DFT results

tetragonal Ba2Nb5O9 (P4/mmm) | SOGGA | density of states within about 0.4 eV of the Fermi level: 0.198 states/eV per atom
Nb3Ni (Pm-3n), Pt substituting for Ni, 1 in 8 | DFT (LDA) | density of states within about 0.4 eV of the Fermi level: 1.139 states/eV per atom
CrGaAl2 (I4/mmm), Fe substituting for Cr, 1 in 8 | DFT-PBEsol | density of states within about 0.4 eV of the Fermi level: 0.341 states/eV per atom | spin polarisation near the Fermi level: -15.30 % | net spin moment of the cell: 0.129 μB | largest spin moment on one atom: 1.990 μB
trigonal YNi3AuB (P-31m), carbon substitutional on boron, substituted fraction x = 1/6 | DFT (r2SCAN) | density of states within about 0.4 eV of the Fermi level: 0.444 states/eV per atom